Simulation summary

MoSi2 [I4/mmm], In on Mo's site, rich limits set by the pure elements or spontaneous vacancies, ignoring other compounds by RPBE on r²SCAN geometries (remark: not checked against measurements; may not be converged with the cell's size) → solution energy (Mo-rich, In from bulk In) 5.32 eV, solution energy (Si-rich, In from bulk In) 3.94 eV
interstitial H near the HfO$_{2}$–InAs(001) interface (In-terminated InAs), 1.3 Å into the InAs from interface 1, the upper cation-terminated (001) face of InAs against HfO2, bonded to 1 O at charge +1, bonded to 1 O at charge -1 by HSE06 (remark: one site in one model; one charge is only metastable; the H stays a proton, with its electrons on the stack's own atoms; its depth differs with its charge; this method missed its lab check) → transition level above valence band of InAs (+1/-1) 0.96 eV, transition level below conduction band of InAs (+1/-1) -0.72 eV, transition level above valence band of amorphous HfO2 (+1/-1) 3.44 eV, transition level below conduction band of amorphous HfO2 (+1/-1) 2.12 eV, transition level above valence band of InAs (0/-1) -0.60 eV, transition level below conduction band of InAs (0/-1) 0.84 eV
homogeneous gas reaction Ga(C$_{2}$H$_{5}$)$_{3}$ + Br → Ga(CH$_{3}$CH)(C$_{2}$H$_{5}$)$_{2}$ + HBr (abstraction by Br) by PBE0-D3(BJ)//ωB97X-D3(BJ) (remark: the same calculation in ωB97M-V missed its lab check on activation energies; the saddle lies below the separated products; a lower saddle may exist) → activation enthalpy at 298 K (from separated reactants, doublet path) 5.4 kJ/mol
surface-hydroxylated m-HfO$_{2}$($\bar{1}$11) (2.3 OH_t and 2.3 OH_br per nm²), surface Hf atom (bonded to 6 O, and to S of the adsorbate; 1.6 Å below the adsorbate-free surface's top heavy atom) beside intact adsorbed COS, coverage = 0.76/nm2 by r²SCAN on r²SCAN+rVV10 geometries (remark: at best metastable, as a reacted form is lower) → Bader charge of Hf (ground state) 2.62 e, Bader charge of Hf (with the core hole, counting its charge) 2.72 e